DFT results

According to r2SCAN+rVV10, RbAgYCl5 in C2/c, No. 15 has a mean Bader basin volume (Rb) of 28.6 Å³, a mean Bader basin volume (Ag) of 24.4 Å³, a mean Bader basin volume (Y) of 13.9 Å³ and a mean Bader basin volume (Cl) of 33.8 Å³.

According to r2SCAN, Ti3TaNb4 in Immm, No. 71 has a resistivity times mean free path along worst axis of 11.2 ×10⁻¹⁶ Ω m² and a spin polarisation of current of 19 %.

At the r2SCAN level, KVSe2 in R-3m shows an electrons per atom (filled shells, K 3p) of 6.0, a band centre from the valence band top (filled shells, K 3p) of -14.30 eV, an electrons per atom (filled shells, V 3d) of 3.6, a band centre from the valence band top (filled shells, V 3d) of -1.66 eV, an electrons per atom (filled shells, Se 4p) of 4.9 and a band centre from the valence band top (filled shells, Se 4p) of -2.59 eV.

According to r2SCAN, Ti6NbIr5 in Immm, No. 71 has a states at the Fermi level per eV per atom of its element (Ti 3d) of 0.50, a states at the Fermi level per eV per atom of its element (Nb 4d) of 0.27 and a states at the Fermi level per eV per atom of its element (Ir 5d) of 0.27.

At the r2SCAN level, Sc8Ge3PS4 in R-3m shows a plasma frequency of 3.07 eV, a rms Fermi velocity of 5.85 ×10⁵ m/s, a resistivity times mean free path of 31.4 ×10⁻¹⁶ Ω m², a lowest plasma frequency of 3.04 eV, a highest plasma frequency of 3.08 eV and a resistivity times mean free path along best axis of 30.6 ×10⁻¹⁶ Ω m².

At the r2SCAN level, Ca3RuC4 in C2/m, No. 12 shows an interband ε2 (3 eV) of 10 and an interband ε2 (5 eV) of 3.4.

According to HSE06, Tl3Pu2TiTe6 in C2/m has a calculated least direct gap of 1.07 eV.

At the r2SCAN+rVV10 level, C13H13OP in Pc, No. 7 shows a volume of 9.4 Å³/atom.

According to r2SCAN+rVV10, MgMnGa4Se8 in C2, No. 5 has a bulk modulus of 41 GPa.

According to r2SCAN+U+rVV10, LiTlMnBr4 in I-4, No. 82 has a Neel temperature of 1.6 K, a mean field temperature of 2.5 K, a Curie Weiss temperature of -5.5 K, a magnon bandwidth of 0.40 meV, a fastest magnon speed of 0.25 km/s and a slowest magnon speed of 0.12 km/s.

At the r2SCAN level, Na4Ti5O12 in C2/m shows a distance to the next valence band of 0.03 eV.

At the HSE06 level, Sn3(P2O7)2 in P21/c, No. 14 shows a calculated band gap of 4.81 eV.

According to r2SCAN, Y2Co3ZnGe4 in P-4m2, No. 115 has a plasma frequency of 2.53 eV, a rms Fermi velocity of 2.73 ×10⁵ m/s, a resistivity times mean free path of 23.5 ×10⁻¹⁶ Ω m², a lowest plasma frequency of 1.50 eV, a highest plasma frequency of 2.92 eV and a resistivity times mean free path along best axis of 18.5 ×10⁻¹⁶ Ω m².

According to r2SCAN, Pd5CuSb in P4/mmm, No. 123 has a resistivity times mean free path along worst axis of 12.5 ×10⁻¹⁶ Ω m².

According to HSE06, SrNiN in Pnma, No. 62 has a sizes of the largest moments within atomic spheres (Ni) of 0.80 μB and a sizes of the largest moments within atomic spheres (N) of 0.17 μB.

At the r2SCAN level, La2PdAu3 in Pmm2, No. 25 shows a volume of 24.0 Å³/atom.

According to HSE06, Fr2KGaCl6 in Fm-3m, No. 225 has a calculated band gap of 4.89 eV.

According to r2SCAN, Na5Ti2S6 in C2/c, No. 15 has a site moments (Ti) of 0.37 μB.

At the r2SCAN level, Ti4Sb in Imma, No. 74 shows a mean Bader basin volume (Ti) of 14.7 Å³ and a mean Bader basin volume (Sb) of 28.7 Å³.

According to r2SCAN, Y2ScRu5B2 in P4/mbm has a colour CIELAB (L*) of 71, a colour CIELAB (a*) of 10, a colour CIELAB (b*) of 1 and a colour CIELAB (C*) of 10.

According to r2SCAN, MgTiRhPd in F-43m has an electrons per atom (filled shells, Ti 3d) of 2.8, a band centre from the Fermi level (filled shells, Ti 3d) of -2.53 eV, an electrons per atom (filled shells, Rh 4d) of 8.6, a band centre from the Fermi level (filled shells, Rh 4d) of -2.93 eV, an electrons per atom (filled shells, Pd 4d) of 9.4 and a band centre from the Fermi level (filled shells, Pd 4d) of -4.02 eV.

According to r2SCAN+rVV10, CsMnAmSe3 in Cmcm has a sizes of spin moments (with spin-orbit coupling, Mn) of 4.12 μB and a sizes of spin moments (with spin-orbit coupling, Am) of 5.74 μB.

According to r2SCAN, hcp Fe in P63/mmc has a reflectance (450 nm) of 55 %, a reflectance (550 nm) of 54 %, a reflectance (633 nm) of 60 % and a reflectance (650 nm) of 59 %.

According to r2SCAN, TiFeRuSn in F-43m, No. 216 has a distance to the next valence band of its spin of 0.00 eV.